Calculated properties

AlCl(OH) → Al(OH) + Cl (gas phase) / PBE0-D3(BJ)//ωB97X-D3(BJ) (remark: not checked against measurements) / bond strength (BDE, 0 K): 3.10 eV
LuRh3C [#221], r2SCAN structure / r2SCAN + SOC / specific Sharvin conductance, (001) plane: 0.0699 ×10¹⁵ S/m² / specific Sharvin conductance, (110) plane: 0.0614 ×10¹⁵ S/m² / specific Sharvin conductance, (111) plane: 0.0617 ×10¹⁵ S/m²
amorphous HfO2 with 6.7 OH per nm², reaction C6H9* + H* → BuCCH at a full inhibitor layer of 1-hexyne (bound by BuCCH + OH* → C6H9* + H2O; 5.0 per nm²), 1.19 nm² cell / optB88-vdW//r2SCAN+rVV10 (remark: r2SCAN+rVV10 missed its lab check on layers' densities and losses; one patch of a glass that a learned potential made; the reference surface relaxed to a lower form) / activation energy: 0.61 eV / reaction energy to the adsorbed products: -0.16 eV / energy of reaction to the separated products: 0.59 eV / gaseous product desorption energy: 0.75 eV
Ge-doped BaTiO3 perovskite (1 Ge replacing Ti per 8 f.u.), stress-free, space group R3m, pseudocubic axes a ≤ b ≤ c, single domain at 0 K and fixed strain / PBEsol (remark: the same calculation in r2SCAN+rVV10 missed its lab check; seems to include a switch that may be irreversible; the cell is polar, so this may be a frozen ferroelectric's response) / effective k value along c over ±1 MV/cm: 239 / electric polarisation induced by a 1 MV/cm field in the less polarisable sense of the c axis: 5.22 μC/cm² / U_stored (1 MV/cm, E ∥ c, stiffer polarity): 2.44 J/cm³ / P(1 MV/cm) − P(0) along c in the softer sense: 36.84 μC/cm² / energy stored per unit volume at 1 MV/cm with the field along c in the more easily polarised sense: 3.52 J/cm³
AlH2Cl adsorbed on Al/Co-terminated CoAl(110) / detailed balance with unit sticking on rev-vdW-DF2 (remark: this method missed its lab check on binding energies) / base-10 logarithm of the desorption rate constant in s⁻¹ at 200 °C: -21.0 / base-10 logarithm of the desorption rate constant in s⁻¹ at 300 °C: -14.6 / base-10 logarithm of the desorption rate constant in s⁻¹ at 400 °C: -10.1
gas-phase dissociative ionization e⁻ + InHMeCl → InMeCl + H⁺ + 2 e⁻ / ωB97M-V//ωB97X-D3(BJ) (remark: not checked against measurements) / thermodynamic threshold energy at 0 K: 16.39 eV
amorphous TiO2 with 4.1 OH per 100 Å² of surface, reaction Ru(tmm)(CO)3 → Ru(tmm)(CO)2* + CO (Ru(tmm)(CO)3 = tricarbonyl(trimethylenemethane)ruthenium) at a full inhibitor layer of aniline (bound by aniline + OH* → C6H6N* + H2O; 2.7 per nm²), 1.46 nm² cell, gas at 10 Pa / transition-state theory on HSE06-D3(BJ)//r2SCAN+rVV10 (remark: not checked against measurements; from a constrained structure, not a true saddle; one patch of a glass that a learned potential made; with estimated vibrations) / common logarithm of the net per-site reaction rate in s⁻¹ at 150 °C, competition from other reactions ignored: -12.8 / common logarithm of the net per-site reaction rate in s⁻¹ at 250 °C, competition from other reactions ignored: -10.5 / common logarithm of the net per-site reaction rate in s⁻¹ at 350 °C, competition from other reactions ignored: -8.9
the reaction SiH3N(CH3)2* → SiH2N(CH3)2* + H* on Si-terminated NbSi2(10-12) / rev-vdW-DF2 (remark: this method missed its lab check; it probably has a faster way to split) / barrier height from the adsorbed reactant to the transition state: 0.06 eV / Ea,app (from the gas-phase reactant): -1.64 eV
ZnO in the wurtzite structure, (0001) film at 0% biaxial strain, lowest unconstrained path found for polarization reversal in 48 formula units / r2SCAN+rVV10 (remark: not checked against measurements) / energy barrier for polarization reversal: 69.5 meV per formula unit
tetragonal (P42/nmc) Hf0.5Zr0.5O2 with Ce on 6.25% of the cation sites, clamped to the polar phase's (001) plane at -1% biaxial strain, in its own lowest orientation, one quasi-random Hf15Zr15Ce2O64 cell / PBEsol (remark: the same calculation in r2SCAN+rVV10 missed its lab check) / film energy relative to the polar orthorhombic phase (Pca2_1) film: 36.3 meV per formula unit
thermal ALD of RhAl on Al/Rh-terminated RhAl(110) from Rh(acac)3, then Al(CH3CH(CH2)CH3)3, doses: 10 Pa for 2 s then 100 Pa for 10 s, with 5 s purges, acac: acetylacetonate / a mean-field microkinetic model on rev-vdW-DF2 (worse than guessing on published processes) (remark: this model missed its lab check; the model has no sink for the precursor's carbon, so any that stays limits growth; the cycles deposit an excess of the co-reactant's metal, with solid Al2O3 favoured; the co-reactant alone keeps depositing its own metal) / net Al gain per ALD cycle at a substrate temperature of 300 °C: 97 atoms/nm² / net Rh gain per ALD cycle at a substrate temperature of 300 °C: 0.00 atoms/nm² / net Al gain per ALD cycle at a substrate temperature of 400 °C: 210 atoms/nm² / net Rh gain per ALD cycle at a substrate temperature of 400 °C: 0.00 atoms/nm²
Al(N(CH3)2) adsorbed on Al-terminated Al3Ti(110) / rev-vdW-DF2 / smallest bond length between Al of the adsorbate and Ti of the surface: 2.54 angstrom / minimum Al-Al bond length between adsorbate and surface: 2.67 angstrom / smallest bond length between N of the adsorbate and Al of the surface: 2.12 angstrom / Al–N bond distance in the adsorbate: 1.94 angstrom / C–N bond distance in the adsorbate: 1.48 angstrom
GaAs [F-43m], interstitial Cu at the Ga core of the 90° Shockley partial, Burgers vector 1/6⟨112⟩, line along ⟨110⟩, glide plane (111), core structure: glide set, with the double-period reconstruction, one defect per 16.0 Å of line / HSE06 on r2SCAN geometries (remark: the same calculation in r2SCAN missed its lab check in Si; includes the potential of a charged line, which depends on the cell) / defect–dislocation binding energy at EF = EV + 0.45 eV, positive for attraction: 0.88 eV / defect–dislocation binding energy at EF = EV + 1.19 eV, positive for attraction: 0.88 eV
HCl-adsorbed MgO(100) (surface density 8.5 HCl nm⁻², no preadsorbed species), 1.41 nm² cell / r2SCAN+rVV10 (remark: a rebuilt layer, which a real surface needn't reach) / avg. Bader partial charge prior to modification, surface Mg binding 1 added Cl: 1.74 e / mean Bader charge of surface Mg bonded to 1 added Cl, after modification: 1.75 e / mean Mg–O back-bond length before modification, for back bonds that stay intact, surface Mg bonded to 1 of the added Cl: 2.095 angstrom / mean Mg–O back-bond length after modification, intact back bonds of surface Mg bonded to 1 added Cl: 2.103 angstrom
SiO2 (amorphous, surface OH: 4.1 nm⁻²), band of the Si-H stretch of SiH bonded to two Cl and O (one mode per cell) at the reacting site after the step O-H* + SiHCl3 → O-SiHCl2* + HCl, 1.5 nm² cell / rev-vdW-DF2 (remark: one small patch, and a learned potential made the glass; the product may have lower forms) / average interatomic distance in the bonds that stretch: 1.473 angstrom
gas-phase reaction BCl2(dmae) → BCl2 + dmae, dmae: 2-dimethylaminoethoxo / a collision-limit estimate on r2SCAN-D4//PBE0-D3(BJ) (remark: not checked against measurements) / upper-bound log10 k(p→∞) at 200 °C, with k in s⁻¹: -40.2 / upper-bound log10 k(p→∞) at 300 °C, with k in s⁻¹: -29.5 / upper-bound log10 k(p→∞) at 400 °C, with k in s⁻¹: -22.0
the gas-phase dissociation AsHEt → AsH + C2H5 / ωB97M-V//ωB97X-D3(BJ) (remark: not checked against measurements) / bond strength (BDE, 0 K): 2.39 eV
B-doped wurtzite GaN with B on 6.25% of cation sites, stress-free, one quasi-random Ga45B3N48 cell / HSE06 (remark: the same calculation in r2SCAN+rVV10 missed its lab check) / ε∞ perpendicular to c: 5.09 / electronic contribution-only relative permittivity ε∞,33, 3 ∥ c: 5.24
unpassivated, adsorbate-free p(2x2) Si0.5Ge0.5(100) with buckled surface dimers, reaction B2H6 → B2H5* + H*, 1.22 nm² cell, gas at 10 Pa / transition-state theory on rev-vdW-DF2//r2SCAN+rVV10 (remark: this method missed its lab check on sticking probabilities; a lower path may exist; one random arrangement of the alloy; other bonds change too) / activation energy for reaction out of the adsorbed state from the Arrhenius equation at 250 °C: 0.16 eV / log10 of the first-order rate constant for reaction of the adsorbed species, in s⁻¹, at 250 °C: 10.1 / log10(k_rev/s⁻¹) at 250 °C: 3.1 / base-10 logarithm of the per-site forward rate in s⁻¹ at 250 °C, assuming no reverse reaction: 2.0
CaNi2P2 [#139], (001) top surface, current in that plane and perpendicular to [100], single crystal with fully diffuse surfaces / r2SCAN + a Boltzmann size-effect model (remark: not checked against measurements; its bulk resistivity comes from a calculation that missed its lab check) / resistivity of a 5 nm wide square wire at 295 K: 48.4 μΩ·cm / resistivity of a 10 nm wide square wire at 295 K: 33.2 μΩ·cm / resistivity of a 20 nm wide square wire at 295 K: 25.4 μΩ·cm
rutile SnO2 [P42/mnm], Cu on Sn's site, in its lowest form at each charge / HSE06 (remark: the spin is unsure; the supercell may bias an open shell's anisotropy; not checked against measurements) / defect level E(+1/0) − Ev, hydrostatic strain with ΔV/V₀ = -1.5%: 0.355 eV / defect level E(+1/0) − Ev, hydrostatic strain with ΔV/V₀ = +1.5%: 0.434 eV / CTL (+1/0) referenced to the valence band edge, -2% in-plane biaxial strain on (001): 0.279 eV / CTL (+1/0) referenced to the valence band edge, +2% in-plane biaxial strain on (001): 0.526 eV / Fermi level above EV at which the stable charge state changes between +1 and 0, at -1% strain under uniaxial stress along [100]: 0.386 eV / Fermi level above EV at which the stable charge state changes between +1 and 0, at +1% strain under uniaxial stress along [100]: 0.409 eV
In-Zn-O in the amorphous phase (In:Zn at. ratio 1:3), Zn atom (bonded to 4 O; 3.66 Å from the defect) at an O vacancy holding two H (charge +2; as one H on metal and a hydroxyl; the missing O was bonded to 1 In and 3 Zn; nearest metals Zn at 1.9 Å, Zn at 1.9 Å, In at 2.4 Å, Zn at 2.5 Å and Zn at 3.0 Å) / HSE06 on r2SCAN geometries (remark: such values missed their lab check; a learned potential made the glass) / C_Q (e²qQ/h) of ⁶⁷Zn: 20.4 MHz
the reaction NH2N* → NHN* + H* on Ru(10-15) / RPBE//rev-vdW-DF2 / barrier height from the adsorbed reactant to the transition state: 0.74 eV
LaGa6 [#125], r2SCAN structure / LAK + Boltzmann transport with a constant mean free path (remark: not checked against measurements) / transverse orbital magnetoresistance ratio averaged over three axes for field times mean free path of 100 T nm: 4.3 % / transverse orbital magnetoresistance ratio averaged over three axes for field times mean free path of 1000 T nm: 96 % / three-axis-averaged longitudinal orbital magnetoresistance at Bλ = 100 T·nm: 0.43 % / three-axis-averaged longitudinal orbital magnetoresistance at Bλ = 1000 T·nm: 4.6 %
β-Ga2O3, substitutional Si impurity at the Ga site, tetrahedral Ga site, charge +1, no free-carrier scattering, 1e20 defects/cm³, averaged over directions / r2SCAN + T-matrix and Boltzmann transport (remark: this method missed its lab check on dopants that give free carriers; the defect's scattering is probably a little low; probably a little high, from the phonon mesh) / lattice thermal conductivity reduction at 300 K: 12 % / excess thermal resistivity at 300 K: 7.1 m K/kW
CBrI2 → CI2 + Br (gas phase) / PBE0-D3(BJ)//ωB97X-D3(BJ) (remark: not checked against measurements) / bond strength (BDE, 0 K): 2.65 eV
bromellite (BeO), H interstitial defect neighboring a vacancy on the Be sublattice, charge -1, atom: O with 3 Be at 1.56 to 1.57 Å, 1.8 Å from the defect / HSE06 ΔSCF on r2SCAN geometries (remark: such values missed their lab check) / EB(O 1s) − EB(O 1s, perfect crystal): -2.01 eV
rutile TiO2 with 6 Ge for Ti in 8 formula units, one quasi-random cell, stress-free, space group Imm2 / r2SCAN+rVV10 (remark: not checked against measurements) / average Ti bond length: 1.941 angstrom / min. Ti bond length: 1.932 angstrom / ECN of Ti: 6 / maximum titanium offset with respect to its site in the ideal structure: 0.00 angstrom / average Ge bond length: 1.894 angstrom / min. Ge bond length: 1.864 angstrom
dissociative electron capture by gaseous WCl2Br to give WCl2 + Br⁻ / PBE0-D3(BJ)//ωB97X-D3(BJ) (remark: not checked against measurements; a ground state's spin is unsure) / thermodynamic threshold energy at 0 K: 0.56 eV
cubic Laves phase HfMo2, r2SCAN structure / PBEsol / ρ₀λ product (constant mean free path approximation): 11.8 ×10⁻¹⁶ Ω m²
Mo(110) (clean surface), Mo(CO)6 adsorbed on a full inhibitor layer of isopropanol (bound by iPrOH → C3H7O* + ½ H2; 3.9 per nm²), 1.54 nm² cell, gas at 10 Pa / transition-state theory on rev-vdW-DF2//r2SCAN+rVV10 (remark: not checked against measurements; with estimated vibrations) / log10 of the equilibrium site occupancy (fraction of sites) by the intact molecule at 250 °C, neglecting reactions: -11.0
bare Cu2O(111), surface Cu atom (bonded to 2 O; 0.7 Å below the surface's top heavy atom; one of 12 alike) / r2SCAN ΔSCF on r2SCAN+rVV10 geometries (remark: its lab check passed, but had no case like this; another termination may be more stable; the surface is metastable, as it has a lower form; its calibration, in a metal, may not carry over; less sure, as electrons probably drifted into a level that the hole pulls down; less sure for a transition metal in a compound) / EB(Cu 2p3/2) (E_vac = 0, calibrated to one experimental line): 937.66 eV